DFT results

Task: estimate the PBEsol result for the band of the Hf-N stretch of N bonded to two C and Hf (one mode per cell) at the reacting site after the step (O)2Hf(NEtMe)2* + H2O → (O)2Hf(NEtMe)(OH)* + HNEtMe (earlier: Hf(NEtMe)4 binds at O-H and loses NEtMe as HNEtMe, then the grafted group loses NEtMe as HNEtMe to another O-H) on amorphous SiO2 with 4.1 OH per nm² (1.5 nm² cell) (remark: such values missed their lab check in r2SCAN+rVV10; one small patch, and a learned potential made the glass; the product may have lower forms; less sure, as it couples to atoms that were held).
Answer: harmonic frequency ω 568 cm⁻¹

Task: estimate the rev-vdW-DF2 result for the band of the Si-H stretch of SiH2 bonded to Cl and Ge (the higher in wavenumber of 2 such; one mode per cell) at the reacting site after the step SiH2Cl2(g) → SiH2Cl* + Cl* (at two bonded surface atoms (bare Si and bare Ge)) on Si(110) covered with hydrogen except at the reacting site (computational cell 1.3 nm² in area) (remark: the product may have lower forms).
Answer: harmonic frequency ω 2181 cm⁻¹